First-principles data

TlDySe2 (R-3m, no. 166) / PBEsol, with HSE06's band energies / electron momentum relaxation time 10 fs / electron mobility along the highest-mobility axis (full matrix elements) 22 cm² V⁻¹ s⁻¹ / n-type Seebeck coefficient magnitude predicted by that model for 10¹⁸ carriers/cm³ 570 μV K⁻¹ / HSE06 electron DOS effective mass 2.74 m0 / electron mobility perpendicular to the c axis in a tetragonal, trigonal or hexagonal crystal 22 cm² V⁻¹ s⁻¹ / electron mobility weighted by the density-of-states effective mass to the power 3/2 99 cm² V⁻¹ s⁻¹
TlHoTe2 (R-3m, no. 166) / PBEsol, with HSE06's band energies / electron momentum relaxation time 13 fs / electron mobility along the highest-mobility axis (full matrix elements) 45 cm² V⁻¹ s⁻¹ / n-type Seebeck coefficient magnitude predicted by that model for 10¹⁸ carriers/cm³ 600 μV K⁻¹ / HSE06 electron DOS effective mass 2.65 m0 / electron mobility perpendicular to the c axis in a tetragonal, trigonal or hexagonal crystal 45 cm² V⁻¹ s⁻¹ / n-type weighted mobility 160 cm² V⁻¹ s⁻¹
TlHoSe2 (R-3m) / PBEsol, with HSE06's band energies / electron momentum relaxation time 10 fs / electron mobility along the highest-mobility axis (full matrix elements) 22 cm² V⁻¹ s⁻¹ / n-type Seebeck coefficient magnitude predicted by that model for 10¹⁸ carriers/cm³ 590 μV K⁻¹ / HSE06 electron DOS effective mass 2.72 m0 / electron mobility perpendicular to the c axis in a tetragonal, trigonal or hexagonal crystal 22 cm² V⁻¹ s⁻¹ / electron mobility weighted by the density-of-states effective mass to the power 3/2 91 cm² V⁻¹ s⁻¹
CsPrS2 (R-3m) / PBEsol, with HSE06's band energies / electron momentum relaxation time 13 fs / electron mobility along the highest-mobility axis (full matrix elements) 50 cm² V⁻¹ s⁻¹ / n-type Seebeck coefficient magnitude predicted by that model for 10¹⁸ carriers/cm³ 480 μV K⁻¹ / HSE06 electron DOS effective mass 1.22 m0 / τm (holes) 7 fs / c-axis hole mobility (tetragonal, trigonal or hexagonal crystal) 5 cm² V⁻¹ s⁻¹